[r2SCAN] Na2Pb3HfS6 (space group C2/m): main component Vzz of the EFG tensor at Na = 0.36 ×10²¹ V/m², asymmetry parameter of the electric field gradient at Na = 0.92, Na NQCC (absolute value) = 0.897 MHz, Na NQR frequency ν_NQR (highest line) = 0.508 MHz, main component Vzz of the EFG tensor at Hf = 12.5 ×10²¹ V/m², asymmetry parameter of the electric field gradient at Hf = 0.08